Simulation summary

Compound & Symmetry & System & Functional & Remark & Result \\
\hline
Pt2Al & Pnma & Sn substituting for Pt (site 1 of 2), 1 in 16 & r²SCAN & - & substitution energy 1.31 eV \\
GaAl$_{4}$PAs$_{4}$ & Cm & (0 1 0) surface, slab thickness = 4.0 Å & GAM & - & electron affinity 3.36 eV \\
gamma′-Co$_{4}$N & - & Cl atom occupying a N lattice site, substitution level 1/8 & GGA-PBEsol & doubtful: a label or description may not fit the structure that was computed & mean distance from the doped site to its 6 nearest neighbours 2.236 Å \\
SrZn2In & R3m & neutral Zn vacancy (6-fold site), 32-atom cell & r²SCAN & - & mean outward shift of the defect site's first shell of neighbours -0.052 Å; largest shift of a host atom 0.286 Å \\
Y$_{3}$ScO$_{6}$ & R-3 & La atom occupying an Y lattice site, substitution level 1/12 & HSE & - & lattice constant a 9.459 Å; lattice constant c 10.98 Å; mean distance from the doped site to its 6 nearest neighbours 2.385 Å; change in volume per atom 1.193 % \\
Ge$_{2}$Sb$_{4}$STe$_{7}$ & Pm & - & r2SCAN+rVV10 & - & volume 30.1 Å³/atom \\
A15 Mo$_{3}$Al & - & Pd atom occupying a Mo lattice site, substitution level 1/24 & GGA-PBEsol & - & substitution energy 0.94 eV \\
Y2PdGa & Fm-3m & (110) surface, 12.4 Å film & r²SCAN & - & surface energy 1.07 J/m2 \\
Sc4RhInGa2 & R-3m & (10-10) surface, 5.5 Å film & HSE12s & - & computed band gap 0.00 eV \\
Zr$_{2}$PtGe$_{2}$ & C2/m & - & HSE & - & volume 18.0 Å³/atom \\
V & Im-3m & Co substituting for V, 1 in 32 & HISS & - & density of states within about 0.4 eV of the Fermi level 1.053 states/eV per atom \\
PtPdSe4 & C2/m & - & r2SCAN+D3(BJ) & - & lattice constant a 11.91 Å; lattice constant b 3.744 Å; lattice constant c 6.481 Å; density 8.458 g/cm³; mean distance to the nearest neighbour 2.512 Å; β of the conventional cell 123.0 ° \\